* Na2MnSiO4 in Pc: r2SCAN+U and HSE06 elastic constant (C11) 116 GPa, elastic constant (C12) 46.2 GPa, elastic constant (C13) 62.0 GPa, elastic constant (C22) 118 GPa, elastic constant (C23) 74.1 GPa, elastic constant (C33) 114 GPa
* orthorhombic Y3ScO6 in Cmc21: DFT (r2SCAN) elastic constant (C11) 245 GPa, elastic constant (C12) 91.0 GPa, elastic constant (C13) 78.9 GPa, elastic constant (C22) 277 GPa, elastic constant (C23) 70.1 GPa, elastic constant (C33) 335 GPa
* CuAlTeSe in Cc: DFT (r2SCAN) elastic constant (C11) 107 GPa, elastic constant (C12) 29.7 GPa, elastic constant (C13) 51.6 GPa, elastic constant (C22) 107 GPa, elastic constant (C23) 51.5 GPa, elastic constant (C33) 88.7 GPa
* trigonal CaSiTeO6 in P312: DFT (r2SCAN) elastic constant (C11) 322 GPa, elastic constant (C12) 127 GPa, elastic constant (C13) 58.9 GPa, elastic constant (C33) 147 GPa, elastic constant (C44) 52.7 GPa, elastic constant (C15) -19.2 GPa
* CoZrSbO6 in P42nm: r2SCAN+U and HSE06 elastic constant (C11) 267 GPa, elastic constant (C12) 172 GPa, elastic constant (C13) 152 GPa, elastic constant (C33) 395 GPa, elastic constant (C44) 96.0 GPa, elastic constant (C66) 191 GPa
* monoclinic Cu2ZnGeTe2S2 in C2: DFT (r2SCAN) elastic constant (C44) 40.7 GPa, elastic constant (C55) 28.3 GPa, elastic constant (C66) 44.3 GPa, elastic constant (C15) -11.2 GPa, elastic constant (C25) 2.3 GPa, elastic constant (C35) 10.9 GPa
* orthorhombic MgHg2Se2S in Cmc21: r2SCAN+rVV10 and r2SCAN elastic constant (C44) 12.1 GPa, elastic constant (C55) 11.3 GPa, elastic constant (C66) 13.5 GPa
* rhombohedral MgSc2HfS6 in R3: DFT (r2SCAN) elastic constant (C15) -0.9 GPa
* monoclinic Cu2In2TeS3 in C2: DFT (r2SCAN) elastic constant (C11) 99.5 GPa, elastic constant (C12) 55.5 GPa, elastic constant (C13) 41.7 GPa, elastic constant (C22) 87.6 GPa, elastic constant (C23) 56.1 GPa, elastic constant (C33) 99.5 GPa
* zinc-blende beryllium monoxide: DFT (r2SCAN) elastic constant (C11) 364 GPa, elastic constant (C12) 157 GPa, elastic constant (C44) 227 GPa
* ZrNbO4F in P2221: DFT (r2SCAN) elastic constant (C11) 272 GPa, elastic constant (C12) 61.6 GPa, elastic constant (C13) 60.3 GPa, elastic constant (C22) 379 GPa, elastic constant (C23) 132 GPa, elastic constant (C33) 252 GPa
* orthorhombic Sr2BiInS5 in Cmc21: r2SCAN+rVV10 and r2SCAN elastic constant (C44) 25.5 GPa, elastic constant (C55) 37.5 GPa, elastic constant (C66) 27.0 GPa
* orthorhombic MgZn2S3 in Imm2: DFT (r2SCAN) elastic constant (C11) 120 GPa, elastic constant (C12) 34.6 GPa, elastic constant (C13) 58.7 GPa, elastic constant (C22) 120 GPa, elastic constant (C23) 61.2 GPa, elastic constant (C33) 95.6 GPa
* monoclinic AgInAl4Te8 in C2: r2SCAN+rVV10 and r2SCAN elastic constant (C11) 58.3 GPa, elastic constant (C12) 28.0 GPa, elastic constant (C13) 12.6 GPa, elastic constant (C22) 48.7 GPa, elastic constant (C23) 27.8 GPa, elastic constant (C33) 58.1 GPa
* BaMnSnF6 in P3: r2SCAN+U and HSE06 elastic constant (C15) 4.1 GPa
* Li2VO2(PO4) in Pna21: DFT (r2SCAN) elastic constant (C44) 45.2 GPa, elastic constant (C55) 45.1 GPa, elastic constant (C66) 34.3 GPa
* monoclinic AgZnGaS3 in Cm: DFT (r2SCAN) elastic constant (C46) -8.3 GPa
* Ag2GeSe2S in Cmc21: r2SCAN+rVV10 and r2SCAN elastic constant (C11) 55.1 GPa, elastic constant (C12) 47.5 GPa, elastic constant (C13) 36.3 GPa, elastic constant (C22) 83.9 GPa, elastic constant (C23) 46.5 GPa, elastic constant (C33) 83.5 GPa
* monoclinic CuMgInTe3 in Cm: r2SCAN+rVV10 and r2SCAN elastic constant (C44) 21.6 GPa, elastic constant (C55) 19.1 GPa, elastic constant (C66) 12.2 GPa, elastic constant (C15) -2.4 GPa, elastic constant (C25) -5.5 GPa, elastic constant (C35) 7.9 GPa
* monoclinic calcium tellurite (CaTeO3) in P21: DFT (r2SCAN) elastic constant (C46) -2.1 GPa
* monoclinic Nb2O2(Se2O5)(SeO3)2 in Pc: DFT (r2SCAN) elastic constant (C44) 23.4 GPa, elastic constant (C55) 26.3 GPa, elastic constant (C66) 13.6 GPa, elastic constant (C15) 14.8 GPa, elastic constant (C25) -6.1 GPa, elastic constant (C35) -22.0 GPa
* monoclinic In2Te2Se in Cc: r2SCAN+rVV10 and r2SCAN elastic constant (C11) 51.7 GPa, elastic constant (C12) 17.1 GPa, elastic constant (C13) 10.8 GPa, elastic constant (C22) 41.7 GPa, elastic constant (C23) 7.1 GPa, elastic constant (C33) 53.4 GPa
* orthorhombic Ag2CdSnS4 in Pmn21: r2SCAN+rVV10 and r2SCAN elastic constant (C11) 76.4 GPa, elastic constant (C12) 48.1 GPa, elastic constant (C13) 44.1 GPa, elastic constant (C22) 75.6 GPa, elastic constant (C23) 51.1 GPa, elastic constant (C33) 95.2 GPa
* monoclinic Gd4Al4O11 in Pm: r2SCAN and PBEsol elastic constant (C11) 384 GPa, elastic constant (C12) 134 GPa, elastic constant (C13) 110 GPa, elastic constant (C22) 284 GPa, elastic constant (C23) 103 GPa, elastic constant (C33) 300 GPa